First-principles data

amorphous mixed oxide of indium, gallium and zinc in the atomic proportions 1:1:2, 20 non-hydroxyl O atoms (those within 4 Å of the defect) at an O vacancy holding two H (charge +2; as one H on metal and a hydroxyl; the missing O was bonded to 2 In and 2 Zn; nearest metals Zn at 1.9 Å, In at 2.2 Å, In at 2.5 Å, Zn at 2.6 Å and Ga at 3.3 Å) by r²SCAN (remark: not checked against measurements; a learned potential made the glass; without the cell's charged background, about 0.2 eV higher per unit of positive charge) => mean initial-state O 1s binding-energy shift (relative to the same atoms without the defect) 0.18 eV
amorphous mixed oxide of indium, gallium and zinc in the atomic proportions 1:3:6, 11 O atoms (those within 4 Å of the defect) at an O vacancy (charge +2; the missing O was bonded to 2 Ga and 1 Zn; nearest metals Ga at 1.8 Å, Zn at 1.9 Å, Ga at 2.7 Å, In at 3.1 Å and Zn at 3.1 Å) by r²SCAN (remark: not checked against measurements; a learned potential made the glass; without the cell's charged background, about 0.2 eV higher per unit of positive charge) => mean initial-state O 1s binding-energy shift (relative to the same atoms without the defect) -0.07 eV
amorphous mixed oxide of indium, gallium and zinc in the atomic proportions 2:3:1, 12 O atoms (those within 4 Å of the defect) at an O vacancy (charge 0; the missing O was bonded to 1 In and 2 Ga; nearest metals Ga at 1.6 Å, Ga at 1.6 Å, In at 2.3 Å, Ga at 3.5 Å and Ga at 3.8 Å) by r²SCAN (remark: not checked against measurements; a learned potential made the glass) => mean initial-state O 1s binding-energy shift (relative to the same atoms without the defect) 0.06 eV
amorphous In-Ga mixed oxide with a molar In-to-Ga ratio of 1:5, 108 O atoms, sample 5, generated by quenching, no defect introduced by r²SCAN (remark: not checked against measurements; a learned potential made the glass) => mean initial-state O 1s binding-energy shift (of the 3 bonded to 2 Ga, relative to the mean of all) -0.62 eV, mean initial-state O 1s binding-energy shift (of the 46 bonded to 3 Ga, relative to the mean of all) 0.16 eV, mean initial-state O 1s binding-energy shift (of the 6 bonded to 4 Ga, relative to the mean of all) 0.25 eV, mean initial-state O 1s binding-energy shift (of the 8 bonded to 2 In and 1 Ga, relative to the mean of all) -0.43 eV, mean initial-state O 1s binding-energy shift (of the 4 bonded to 2 In and 2 Ga, relative to the mean of all) 0.25 eV, mean initial-state O 1s binding-energy shift (of the 38 bonded to 1 In and 2 Ga, relative to the mean of all) -0.13 eV
amorphous mixed oxide of indium, gallium and zinc in the atomic proportions 3:2:1, 13 non-hydroxyl O atoms (those within 4 Å of the defect) at interstitial H (charge +1; as a hydroxyl; nearest metals Ga at 2.4 Å, In at 2.6 Å, Ga at 2.7 Å, Ga at 2.7 Å and In at 3.2 Å) by r²SCAN (remark: not checked against measurements; a learned potential made the glass; without the cell's charged background, about 0.2 eV higher per unit of positive charge) => mean initial-state O 1s binding-energy shift (relative to the same atoms without the defect) 0.16 eV
amorphous Ga-Zn mixed oxide with a molar Ga-to-Zn ratio of 1:2, 16 O atoms (those within 4 Å of the defect) at an O vacancy with one H 2.6 Å away (charge -1; as H on metal; the missing O was bonded to 4 Zn; the metals nearest to the vacant site are Zn at 1.5 Å, Zn at 1.6 Å, Zn at 1.8 Å, Zn at 2.1 Å and Zn at 3.5 Å) by r²SCAN (remark: not checked against measurements; a learned potential made the glass; metals trap two of the electrons, and in HSE06 such forms are almost never as stable as charge +1; without the cell's charged background, about 0.2 eV higher per unit of positive charge) => mean initial-state O 1s binding-energy shift (relative to the same atoms without the defect) -0.14 eV
amorphous In-Zn mixed oxide with a molar In-to-Zn ratio of 1:5, 11 O atoms (those within 4 Å of the defect) at an O vacancy (charge 0; the missing O was bonded to 1 In and 3 Zn; nearest metals In at 2.1 Å, Zn at 2.2 Å, Zn at 2.5 Å, Zn at 2.7 Å and Zn at 3.1 Å) by r²SCAN (remark: not checked against measurements; a learned potential made the glass; it may ionize in a larger cell) => mean initial-state O 1s binding-energy shift (relative to the same atoms without the defect) 0.16 eV
amorphous In-Ga oxide (In:Ga = 1:1), 11 O atoms (those within 4 Å of the defect) at interstitial H (charge -1; as H on metal; nearest metals Ga at 1.7 Å, In at 1.8 Å, Ga at 2.7 Å, In at 3.1 Å and Ga at 3.3 Å) by r²SCAN (remark: not checked against measurements; a learned potential made the glass; usually not the lowest form at this charge; includes a lasting rearrangement of the glass; without the cell's charged background, about 0.2 eV higher per unit of positive charge) => mean initial-state O 1s binding-energy shift (relative to the same atoms without the defect) 0.16 eV
amorphous In-Ga mixed oxide with a molar In-to-Ga ratio of 1:2, 13 non-hydroxyl O atoms (those within 4 Å of the defect) at interstitial H (charge -1; as a hydroxyl; nearest metals Ga at 2.3 Å, Ga at 2.5 Å, Ga at 2.5 Å, Ga at 2.6 Å and In at 3.0 Å) by r²SCAN (remark: not checked against measurements; a learned potential made the glass; metals trap two of the electrons, and in HSE06 such forms are almost never as stable as charge +1; includes a lasting rearrangement of the glass; without the cell's charged background, about 0.2 eV higher per unit of positive charge) => mean initial-state O 1s binding-energy shift (relative to the same atoms without the defect) -0.04 eV
amorphous Ga-Zn mixed oxide with a molar Ga-to-Zn ratio of 1:1, 12 non-hydroxyl O atoms (those within 4 Å of the defect) at interstitial H (charge +1; as a hydroxyl; nearest metals Ga at 2.4 Å, Zn at 2.5 Å, Ga at 2.6 Å, Zn at 3.1 Å and Zn at 3.1 Å) by r²SCAN (remark: not checked against measurements; a learned potential made the glass; includes a lasting rearrangement of the glass; without the cell's charged background, about 0.2 eV higher per unit of positive charge) => mean initial-state O 1s binding-energy shift (relative to the same atoms without the defect) 0.10 eV
amorphous In-Ga mixed oxide with a molar In-to-Ga ratio of 2:1, 14 non-hydroxyl O atoms (those within 4 Å of the defect) at interstitial H (charge +1; as a hydroxyl; nearest metals In at 2.3 Å, Ga at 2.4 Å, Ga at 2.7 Å, In at 3.0 Å and In at 3.2 Å) by r²SCAN (remark: not checked against measurements; a learned potential made the glass; without the cell's charged background, about 0.2 eV higher per unit of positive charge) => mean initial-state O 1s binding-energy shift (relative to the same atoms without the defect) 0.15 eV
amorphous In-Zn mixed oxide with a molar In-to-Zn ratio of 1:1, 14 O atoms (those within 4 Å of the defect) at an O vacancy holding one H (charge -1; as H on metal; the missing O was bonded to 1 In and 2 Zn; nearest metals Zn at 1.7 Å, Zn at 1.9 Å, In at 2.1 Å, Zn at 3.3 Å and Zn at 3.5 Å) by r²SCAN (remark: not checked against measurements; a learned potential made the glass; it may ionize in a larger cell; metals trap two of the electrons, and in HSE06 such forms are almost never as stable as charge +1; without the cell's charged background, about 0.2 eV higher per unit of positive charge) => mean initial-state O 1s binding-energy shift (relative to the same atoms without the defect) 0.04 eV
amorphous mixed oxide of indium, gallium and zinc in the atomic proportions 2:1:3, 12 O atoms (those within 4 Å of the defect) at an O vacancy (charge 0; the missing O was bonded to 2 In and 1 Zn; nearest metals Zn at 1.3 Å, In at 2.1 Å, In at 2.2 Å, Ga at 2.9 Å and Ga at 3.0 Å) by r²SCAN (remark: not checked against measurements; a learned potential made the glass) => mean initial-state O 1s binding-energy shift (relative to the same atoms without the defect) 0.02 eV
amorphous Ga2O3, 14 non-hydroxyl O atoms (those within 4 Å of the defect) at interstitial H (charge +1; as a hydroxyl; nearest metals Ga at 2.4 Å, Ga at 2.5 Å, Ga at 2.8 Å, Ga at 3.0 Å and Ga at 3.1 Å) by r²SCAN (remark: not checked against measurements; a learned potential made the glass; includes a lasting rearrangement of the glass; without the cell's charged background, about 0.2 eV higher per unit of positive charge) => mean initial-state O 1s binding-energy shift (relative to the same atoms without the defect) 0.21 eV